{"formula": "film of AuSn₄(010) on strontium sulfide (100)", "xc": "r²SCAN+rVV10", "remark": "this method failed a lab check: work of separation", "interface separation energy [J/m²]": 0.51}
{"formula": "Bi(0001) on MgF2(110) (rutile structure)", "xc": "r²SCAN+rVV10", "remark": "this method failed a lab check: a work of adhesion's change between two substrates", "work of interfacial separation per unit area [J/m²]": 0.26, "effective work of adhesion min(W_sep, 2γ_metal) [J/m²]": 0.26, "θ_c [deg]": 99}
{"formula": "film of MgCu₂(111) on CaAgAs(10-10)", "xc": "r²SCAN+rVV10", "remark": "this method failed a lab check: work of separation", "interface separation energy [J/m²]": 2.15}
{"formula": "rutile-type magnesium fluoride (100) with a silver(001) overlayer", "xc": "r²SCAN+rVV10", "remark": "this method failed a lab check: a work of adhesion's change between two substrates", "work of interfacial separation per unit area [J/m²]": 0.34, "effective work of adhesion min(W_sep, 2γ_metal) [J/m²]": 0.34, "θ_c [deg]": 138}
{"formula": "Ba(110) on LaAlO3(11−20) (rhombohedral perovskite structure)", "xc": "r²SCAN+rVV10", "remark": "this method failed a lab check: a work of adhesion's change between two substrates", "work of interfacial separation per unit area [J/m²]": 1.08, "effective work of adhesion min(W_sep, 2γ_metal) [J/m²]": 0.80, "θ_c [deg]": 0}
{"formula": "titanium dioxide (101) (rutile type) with a palladium(111) overlayer", "xc": "r²SCAN+rVV10", "remark": "this method failed a lab check: a work of adhesion's change between two substrates", "work of interfacial separation per unit area [J/m²]": 1.21, "effective work of adhesion min(W_sep, 2γ_metal) [J/m²]": 1.21, "θ_c [deg]": 111}
{"formula": "P4/mbm RbAlF4(100) on P63mc GaN(10-10)", "xc": "r²SCAN+rVV10", "interface separation energy [J/m²]": 0.90, "shortest film–substrate distance [Å]": 1.86, "interface dipole barrier [eV]": -0.22}
{"formula": "film of dicobalt boride (101) on tetragonal lead titanate (100)", "xc": "r²SCAN+rVV10", "remark": "this method failed a lab check: work of separation", "interface separation energy [J/m²]": 1.70}